Compound  Space group  Case  Theory  Remark  Computed Eg [eV]  measured
C22H12N2O2S  P-1, no. 2  -  DSH  -  2.58  -
MgGeP2  P-4m2, no. 115  -  DFT-PBEsol  -  0.21  MgGeP2 (sphalerite, F-43m): band gap = 2.0 eV
Hg6Cd2S5Te3  P3m1, no. 156  -  DFT (LDA)  -  0.00  -
Hf2SiPTe2  P-4m2, no. 115  -  DFT-HSE06  -  0.00  -
ordered Sn0.625Ge0.375O  P4mm, no. 99  P4mm-type order, 33% pairs of dissimilar atoms  HSE06@PBE  -  0.68  -
Al6ZnMgEu2  C222, no. 21  ε_biax = +3% in the (100) plane  DFT-HSE06  -  0.00  -
VNbLaSi2C  P4/mmm, no. 123  -  TASK  -  0.00  -
FeBr3  R-3, no. 148  0.5 GPa  LDA+U  -  1.32  -
Fe7Sn  I4/mmm  -3% uniaxial strain along [001]  DFT-PBEsol  -  0.00  -
Mo2ZrO8  C2/m, no. 12  uniaxial strain ε = -0.8% along [001]  rev-vdW-DF2  -  2.91  -
Ga2In3As3Sb2  Imm2, no. 44  uniaxial [010] strain of +3%, laterally clamped  DFT-HSE06  -  0.00  -
Mn2CaAs2  P-3m1, no. 164  -  DFT-r2SCAN  not the ground state  0.00  -